Computed values

* half-Heusler MgPdSb: RPBE + Boltzmann transport (remark: the same calculation in r2SCAN missed its lab check) intrinsic (phonon-limited) resistivity ρ at 295 K 12.3 μΩ-cm, intrinsic (phonon-limited) resistivity ρ at 373 K 15.7 μΩ-cm, intrinsic (phonon-limited) resistivity ρ at 673 K 28.7 μΩ-cm
* SrAu<sub>5</sub> in P6/mmm: r²SCAN + Boltzmann transport (remark: this method missed its lab check) ρ<sub>ph</sub> along the a axis at 295 K 23.2 μΩ-cm, electron-phonon resistivity at 295 K along [001] 8.35 μΩ-cm, direction-averaged phonon-limited resistivity at 295 K 14.6 μΩ-cm
* AlB2-type ScB<sub>2</sub> in P6/mmm: r²SCAN + Boltzmann transport with electron-phonon scattering (remark: this method missed its lab check) ρ<sub>ph</sub> along the a axis at 295 K 8.17 μΩ-cm, electron-phonon resistivity at 295 K along [001] 9.03 μΩ-cm, phonon-limited electrical resistivity at 295 K from the direction-averaged conductivity 8.44 μΩ-cm, EMFP at 295 K (ρλ product / phonon-limited resistivity) 12.6 nm
* YNi<sub>4</sub>B in P6/mmm: RPBE + Boltzmann transport (remark: the same calculation in r2SCAN missed its lab check) ρ<sub>ph</sub> along the a axis at 295 K 29.5 μΩ-cm, electron-phonon resistivity at 295 K along [001] 10.0 μΩ-cm, direction-averaged phonon-limited resistivity at 295 K 17.9 μΩ-cm
* LiCu<sub>2</sub>Si in Fm-3m: RPBE + Boltzmann transport (remark: the same calculation in r2SCAN missed its lab check) intrinsic (phonon-limited) resistivity ρ at 295 K 5.94 μΩ-cm, intrinsic (phonon-limited) resistivity ρ at 373 K 7.73 μΩ-cm, intrinsic (phonon-limited) resistivity ρ at 673 K 14.4 μΩ-cm
* B11 TiAu in P4/nmm: r²SCAN + Boltzmann transport with electron-phonon scattering (remark: this method missed its lab check) ρ<sub>ph</sub> along the a axis at 295 K 12.7 μΩ-cm, electron-phonon resistivity at 295 K along [001] 32.3 μΩ-cm, phonon-limited electrical resistivity at 295 K from the direction-averaged conductivity 15.9 μΩ-cm, EMFP at 295 K (ρλ product / phonon-limited resistivity) 8.71 nm
* BaSi in Cmcm, unit cell chosen so that c < a < b: RPBE + Boltzmann transport with electron-phonon scattering (remark: the same calculation in r2SCAN missed its lab check) ρ<sub>ph</sub> along the a axis at 295 K 114 μΩ-cm, electron-phonon resistivity at 295 K along [010] 190 μΩ-cm, electron-phonon resistivity at 295 K along [001] 33.6 μΩ-cm, phonon-limited electrical resistivity at 295 K from the direction-averaged conductivity 68.5 μΩ-cm, EMFP at 295 K (ρλ product / phonon-limited resistivity) 8.03 nm
* NiZnSb in F-43m: r²SCAN + Boltzmann transport with electron-phonon scattering (remark: this method missed its lab check) intrinsic (phonon-limited) resistivity ρ at 295 K 7.70 μΩ-cm, EMFP at 295 K (ρλ product / phonon-limited resistivity) 12.8 nm
* InTaS<sub>2</sub> in P-6m2: RPBE + Boltzmann transport with electron-phonon scattering (remark: the same calculation in r2SCAN missed its lab check; the phonons aren't converged) ρ<sub>ph</sub> along the a axis at 295 K 39.2 μΩ-cm, electron-phonon resistivity at 295 K along [001] 68.5 μΩ-cm, phonon-limited electrical resistivity at 295 K from the direction-averaged conductivity 45.8 μΩ-cm, EMFP at 295 K (ρλ product / phonon-limited resistivity) 4.50 nm
* LuCd<sub>2</sub> in P6/mmm: RPBE + Boltzmann transport (remark: the same calculation in r2SCAN missed its lab check; the phonons aren't converged; the lattice has imaginary phonons at 295 K in one or more functionals) ρ<sub>ph</sub> along the a axis at 295 K 18.0 μΩ-cm, electron-phonon resistivity at 295 K along [001] 14.2 μΩ-cm, direction-averaged phonon-limited resistivity at 295 K 16.5 μΩ-cm
* LiRuIn<sub>2</sub> in Fm-3m: RPBE + Boltzmann transport (remark: the same calculation in r2SCAN missed its lab check) intrinsic (phonon-limited) resistivity ρ at 295 K 11.9 μΩ-cm, intrinsic (phonon-limited) resistivity ρ at 373 K 15.3 μΩ-cm, intrinsic (phonon-limited) resistivity ρ at 673 K 28.0 μΩ-cm
* V3B4 in Immm: RPBE + Boltzmann transport (remark: the same calculation in r2SCAN missed its lab check) ρ<sub>ph</sub> along the a axis at 295 K 9.01 μΩ-cm, electron-phonon resistivity at 295 K along [010] 11.8 μΩ-cm, electron-phonon resistivity at 295 K along [001] 11.3 μΩ-cm, direction-averaged phonon-limited resistivity at 295 K 10.5 μΩ-cm
* AuCu3-type YTl3 in Pm-3m: PBEsol + Boltzmann transport with electron-phonon scattering (remark: the same calculation in r2SCAN missed its lab check) intrinsic (phonon-limited) resistivity ρ at 295 K 15.7 μΩ-cm, EMFP at 295 K (ρλ product / phonon-limited resistivity) 7.35 nm
* Li<sub>2</sub>AuGe in F-43m: RPBE + Boltzmann transport with electron-phonon scattering (remark: the same calculation in r2SCAN missed its lab check) intrinsic (phonon-limited) resistivity ρ at 295 K 16.0 μΩ-cm, EMFP at 295 K (ρλ product / phonon-limited resistivity) 7.22 nm
* MoPt in Pmma: r²SCAN + Boltzmann transport (remark: this method missed its lab check) ρ<sub>ph</sub> along the a axis at 295 K 15.7 μΩ-cm, electron-phonon resistivity at 295 K along [010] 13.8 μΩ-cm, electron-phonon resistivity at 295 K along [001] 32.2 μΩ-cm, direction-averaged phonon-limited resistivity at 295 K 18.0 μΩ-cm
* SrCu<sub>2</sub>Ga in R-3m: r²SCAN + Boltzmann transport (remark: this method missed its lab check) ρ<sub>ph</sub> along the a axis at 295 K 9.89 μΩ-cm, electron-phonon resistivity at 295 K along [001] 96.6 μΩ-cm, direction-averaged phonon-limited resistivity at 295 K 14.1 μΩ-cm
* C15 HfMo<sub>2</sub>: r²SCAN + Boltzmann transport (remark: this method missed its lab check) intrinsic (phonon-limited) resistivity ρ at 295 K 11.9 μΩ-cm, intrinsic (phonon-limited) resistivity ρ at 373 K 15.5 μΩ-cm, intrinsic (phonon-limited) resistivity ρ at 673 K 28.9 μΩ-cm
* LiAg<sub>2</sub>Ge in Fm-3m: PBEsol + Boltzmann transport (remark: the same calculation in r2SCAN missed its lab check) intrinsic (phonon-limited) resistivity ρ at 295 K 11.4 μΩ-cm, intrinsic (phonon-limited) resistivity ρ at 373 K 14.5 μΩ-cm, intrinsic (phonon-limited) resistivity ρ at 673 K 26.5 μΩ-cm
* CaPd2P2 in I4/mmm: RPBE + Boltzmann transport (remark: the same calculation in r2SCAN missed its lab check) ρ<sub>ph</sub> along the a axis at 295 K 33.4 μΩ-cm, electron-phonon resistivity at 295 K along [001] 12.6 μΩ-cm, direction-averaged phonon-limited resistivity at 295 K 21.5 μΩ-cm
* rock-salt YAs in Fm-3m: PBEsol + Boltzmann transport with electron-phonon scattering (remark: the same calculation in r2SCAN missed its lab check) intrinsic (phonon-limited) resistivity ρ at 295 K 20.6 μΩ-cm, EMFP at 295 K (ρλ product / phonon-limited resistivity) 26.6 nm
* B20 PdAl: r²SCAN + Boltzmann transport (remark: this method missed its lab check) intrinsic (phonon-limited) resistivity ρ at 295 K 13.1 μΩ-cm, intrinsic (phonon-limited) resistivity ρ at 373 K 17.0 μΩ-cm, intrinsic (phonon-limited) resistivity ρ at 673 K 31.4 μΩ-cm
* ZrCo<sub>2</sub>Si<sub>2</sub> in I4/mmm: r²SCAN + SOC + Boltzmann transport (remark: the same calculation in r2SCAN missed its lab check) ρ<sub>ph</sub> along the a axis at 295 K 17.6 μΩ-cm, electron-phonon resistivity at 295 K along [001] 7.50 μΩ-cm, direction-averaged phonon-limited resistivity at 295 K 12.1 μΩ-cm
* L12 TaIr3 in Pm-3m: r²SCAN + SOC + Boltzmann transport (remark: the same calculation in r2SCAN missed its lab check) intrinsic (phonon-limited) resistivity ρ at 295 K 9.26 μΩ-cm, intrinsic (phonon-limited) resistivity ρ at 373 K 12.0 μΩ-cm, intrinsic (phonon-limited) resistivity ρ at 673 K 22.7 μΩ-cm
* β-MoGe2 in I4/mmm: r²SCAN + Boltzmann transport with electron-phonon scattering (remark: this method missed its lab check) ρ<sub>ph</sub> along the a axis at 295 K 33.5 μΩ-cm, electron-phonon resistivity at 295 K along [001] 19.9 μΩ-cm, phonon-limited electrical resistivity at 295 K from the direction-averaged conductivity 27.3 μΩ-cm, EMFP at 295 K (ρλ product / phonon-limited resistivity) 20.2 nm
* 1T-NiTe<sub>2</sub>: r²SCAN + Boltzmann transport with electron-phonon scattering (remark: this method missed its lab check; without dispersion, so weakly bound layers or chains may lie too far apart) ρ<sub>ph</sub> along the a axis at 295 K 24.7 μΩ-cm, electron-phonon resistivity at 295 K along [001] 26.7 μΩ-cm, phonon-limited electrical resistivity at 295 K from the direction-averaged conductivity 25.3 μΩ-cm, EMFP at 295 K (ρλ product / phonon-limited resistivity) 5.91 nm
* ZrNiP<sub>2</sub> in P4/nmm: r²SCAN + Boltzmann transport with electron-phonon scattering (remark: this method missed its lab check) ρ<sub>ph</sub> along the a axis at 295 K 20.1 μΩ-cm, electron-phonon resistivity at 295 K along [001] 68.1 μΩ-cm, phonon-limited electrical resistivity at 295 K from the direction-averaged conductivity 26.3 μΩ-cm, EMFP at 295 K (ρλ product / phonon-limited resistivity) 7.78 nm
* β′-MgAg: r²SCAN + SOC + Boltzmann transport (remark: the same calculation in r2SCAN missed its lab check) intrinsic (phonon-limited) resistivity ρ at 295 K 3.73 μΩ-cm, intrinsic (phonon-limited) resistivity ρ at 373 K 4.78 μΩ-cm, intrinsic (phonon-limited) resistivity ρ at 673 K 8.77 μΩ-cm
* ThCr2Si2-type YIr<sub>2</sub>Si<sub>2</sub>: r²SCAN + Boltzmann transport (remark: this method missed its lab check) ρ<sub>ph</sub> along the a axis at 295 K 25.2 μΩ-cm, electron-phonon resistivity at 295 K along [001] 11.1 μΩ-cm, direction-averaged phonon-limited resistivity at 295 K 17.7 μΩ-cm
* Ag<sub>2</sub>ScAl in Fm-3m: r²SCAN + Boltzmann transport (remark: this method missed its lab check) intrinsic (phonon-limited) resistivity ρ at 295 K 17.3 μΩ-cm, intrinsic (phonon-limited) resistivity ρ at 373 K 22.1 μΩ-cm, intrinsic (phonon-limited) resistivity ρ at 673 K 40.0 μΩ-cm
* fluorite-type LaH2 in Fm-3m: PBEsol + Boltzmann transport with electron-phonon scattering (remark: the same calculation in r2SCAN missed its lab check) intrinsic (phonon-limited) resistivity ρ at 295 K 15.7 μΩ-cm, EMFP at 295 K (ρλ product / phonon-limited resistivity) 10.7 nm
* MgCuSn in F-43m: RPBE + Boltzmann transport (remark: the same calculation in r2SCAN missed its lab check) intrinsic (phonon-limited) resistivity ρ at 295 K 6.72 μΩ-cm, intrinsic (phonon-limited) resistivity ρ at 373 K 8.63 μΩ-cm, intrinsic (phonon-limited) resistivity ρ at 673 K 15.9 μΩ-cm
* CoPtO<sub>2</sub> delafossite: r²SCAN + Boltzmann transport with electron-phonon scattering (remark: this method missed its lab check) ρ<sub>ph</sub> along the a axis at 295 K 2.34 μΩ-cm, electron-phonon resistivity at 295 K along [001] 5140 μΩ-cm, phonon-limited electrical resistivity at 295 K from the direction-averaged conductivity 3.51 μΩ-cm, EMFP at 295 K (ρλ product / phonon-limited resistivity) 63.9 nm